Computed values

[DFT-r2SCAN] (100)-oriented monoclinic Ge2Si5 surface in C2/m, monoclinic, film thickness: 15.7 Å, termination: H: CBM depth below vacuum = 3.7 eV
[DFT-HSE06] hexagonal SnCuBa in P63/mmc, hexagonal: density of electronic states g(E) within roughly 0.4 eV on either side of the Fermi level = 0.559 states/eV per atom
[HISS] CuS2 in R-3m, (11-20) surface, 12.7 Å film (remark: doubtful: it includes the strain energy of another functional's geometry): surface energy σ = 0.4 J/m^2
[TPSS] tetragonal Al5RuTaTi in P4/mmm, tetragonal: cell volume per atom = 15 Å³/atom
[DFT-r2SCAN] monoclinic Ti5SeS3 in Cm, monoclinic: average distance from Se to its 6 nearest neighbors = 2.613 Å, average distance from S to its 6 nearest neighbors = 2.499 Å
[DFT-PBEsol] triclinic BeMgGe2P3Sb in P1, triclinic: formation energy = -0.1 eV atom⁻¹
[DFT-r2SCAN] Nb2Se, antimony substituting for niobium (13-fold site) in a sheet, substituted fraction x = 1/16 (remark: doubtful): work function Φ = 4.1 eV
[DFT-HSE06] trigonal GaNiTa in P31m, trigonal, germanium substituting for gallium, substituted fraction x = 1/9: density of electronic states g(E) within roughly 0.4 eV on either side of the Fermi level = 0.359 states/eV per atom